Calculated properties

## CH3CCHC(CH3)O adsorbed on Mo(110)
rev-vdW-DF2 results
d_min(C–Mo), adsorbate C to surface Mo: 2.20 Å
d_min(O–Mo), adsorbate O to surface Mo: 2.10 Å
longest carbon-carbon bond length in the adsorbate: 1.52 Å
internal C-O bond length of the adsorbate: 1.41 Å